Computed values

Crystal & Space group & System & Functional & Remark & Result \\
\hline
intermetallic CaMgNiGa$_2$ & P4/mmm & under an applied pressure of 6 GPa & DFT-HSE06 & - & mean density of states in a window of roughly ±0.2 eV centred on E$_F$ 0.333 states/eV per atom \\
hafnium sulfide (Hf$_2$S) & P6$_3$/mmc & uniaxial strain ∥ [1$\bar{1}$00]: -2.4% & DFT-HSE06 & doubtful & mean density of states in a window of roughly ±0.2 eV centred on E$_F$ 0.353 states/eV per atom \\
intermetallic FeAlSn & I4mm & - & DFT-PBEsol & - & mean density of states in a window of roughly ±0.2 eV centred on E$_F$ 0.211 states/eV per atom; average band velocity magnitude at E$_F$ 5.525 10⁵ m/s; near-E$_F$ spin polarization 74.74 %; max. atomic spin moment m$_s$ 1.172 Bohr magnetons \\
intermetallic La$_3$Ru$_2$Al$_3$ & C2/m & - & HSE03 & - & mean density of states in a window of roughly ±0.2 eV centred on E$_F$ 0.495 states/eV per atom \\